Calculated properties

| compound | symmetry | case | functional | remark | result |
|---|---|---|---|---|---|
| pyrochlore terbium titanate | - | - | G0W0 from r2SCAN | 4f levels left out | calculated Eg (G0W0) 4.82 eV |
| Mg₃(BO₃)F₃ | #176 | - | r2SCAN+U, scaled to measurement | - | photoluminescence (PL) emission energy of divalent manganese from r2SCAN with a Hubbard U correction 1.85 eV |
| orthorhombic perovskite LaTmO₃ | - | - | DFT-r2SCAN | - | bulk modulus 156 GPa |
| KAsSe2 | Cc | (11-1) surface | DFT-r2SCAN | - | E_surf 0.18 J/m^2 |